Simulation summary

Ga2Se3S2 (Cm) / PET-OMAD-S (machine-learned potential) / polycrystalline shear modulus in the Voigt-Reuss-Hill approximation 28.05 GPa / VRH-averaged elastic modulus E 62.34 GPa / Hill-averaged Poisson ratio 0.111 / longitudinal wave velocity of the polycrystalline aggregate 3.716 km/s / polycrystalline shear wave velocity 2.458 km/s / θD from the mean sound velocity 283.6 K
PbSn2HgS4 (Cmmm, #65) / PET-MAD-S 1.6 (machine-learned potential) / polycrystalline shear modulus in the Voigt-Reuss-Hill approximation 19.88 GPa / VRH-averaged elastic modulus E 53.65 GPa / Hill-averaged Poisson ratio 0.350 / longitudinal wave velocity of the polycrystalline aggregate 3.601 km/s / polycrystalline shear wave velocity 1.732 km/s / θD from the mean sound velocity 200.3 K
CsTlZn2P2 (P-3m1, #164) / PET-OMat-S (machine-learned potential) / polycrystalline shear modulus in the Voigt-Reuss-Hill approximation 18.80 GPa / VRH-averaged elastic modulus E 48.17 GPa / C11 90.34 GPa / C12 32.58 GPa / C13 14.94 GPa / C33 47.73 GPa
TiNb3Ga4 (Pmm2, #25) / PET-OMat-S (machine-learned potential) / polycrystalline shear modulus in the Voigt-Reuss-Hill approximation 62.47 GPa / VRH-averaged elastic modulus E 163.2 GPa / Hill-averaged Poisson ratio 0.306 / longitudinal wave velocity of the polycrystalline aggregate 5.457 km/s / polycrystalline shear wave velocity 2.883 km/s / θD from the mean sound velocity 375.2 K